DFT results

## Si(110), with one H on each top Si atom, etch step (*Si)(*SiH)2SiH + CF2(g) → (*SiH)2SiH-CF2-*Si (CF2 inserting into the Si-Si back bond), 1.25 nm² cell
HSE06-D3(BJ)//r2SCAN+rVV10 results
remark: not checked against measurements
adsorption energy before reaction (negative if bound): -0.13 eV
reaction energy (from the separated reactants to the product): -1.13 eV

## a-SiO<sub>2</sub> with a surface fluorine concentration of 4.1 at./nm², etch step (*O)2SiF2 + FNO(g) → (*O)SiF3 + *ONO (FNO breaking the Si-O back bond), fourfold-coordinated Si, initially 1.56/1.58 Å from its F neighbors and 1.60/1.61 Å from its O neighbors, 1.61 Å bond dissociates, 1.45 nm² simulation cell
HSE06-D3(BJ)//r2SCAN+rVV10 results
remark: not checked against measurements; one patch of a glass that a learned potential made; one site of one small amorphous model; the surface is metastable, as it has a lower form
adsorption energy before reaction (negative if bound): -0.25 eV
reaction energy (from the separated reactants to the product): -0.04 eV
reaction energy (from the separated reactants to the product, at the best site found): -0.10 eV

## hydroxylated α-Al2O3(0001), with 5.1 terminal OH and 5.1 bridging OH per nm², reaction O-H* + SiMe3(NMe2) → O-SiMe3* + HNMe2 (first ligand exchange), 1.37 nm² surface cell
RPBE//r2SCAN+rVV10 results
remark: not checked against measurements
adsorption energy before reaction (negative if bound): -0.03 eV
reaction energy (from the separated reactants to the separated products): -0.55 eV
reaction energy (from the separated reactants to the adsorbed products, before desorption): -0.51 eV
desorption energy of the gaseous product: -0.05 eV

## clean silicon (001) surface with a 2×1 reconstruction, reaction SiH3CH3(g) → SiH2CH3* + H* (dissociative adsorption; SiH2CH3 goes to the Sn atom and H to the Si atom) at the two atoms of one dimer (bare Si and bare Sn), 2.36 nm² surface cell
r2SCAN+rVV10 results
remark: not checked against measurements
adsorption energy before reaction (negative if bound): -0.64 eV
reaction energy (from the separated reactants to the product, at the best site found): -1.76 eV